[HSE12s] trigonal MgZn2O3(10-10) surface [No. 164], 10.4 Å film: valence band maximum below the vacuum level = 6.15 eV
[HSE06] rhombohedral Mg2Zn3Se2Te3(11-20) surface [No. 160], 4.3 Å film: valence band maximum below the vacuum level = 6.01 eV
[PBEsol] orthorhombic GaVO4 (gallium vanadate) [No. 63], (1 1 0) slab, 9.2 Å film: valence band maximum below the vacuum level = 4.20 eV
[PBEsol] TaMoReSe6, 2D form: valence band maximum below the vacuum level = 5.11 eV
[WC] tetragonal Rb2KTcO4(1 0 0) surface [No. 82], 15.8 Å film: valence band maximum below the vacuum level = 2.49 eV
[HSEsol] monoclinic Sr5S4Se(1 0 0) surface [No. 12], 18.4 Å film: valence band maximum below the vacuum level = 4.04 eV
[r2SCAN] tetragonal MgZn3O4(1 0 0) surface [No. 139], 8.5 Å film: valence band maximum below the vacuum level = 4.95 eV
[PBEsol] CaAlAsO [P63mc], (11-20) surface, 7.8 Å film: valence band maximum below the vacuum level = 4.79 eV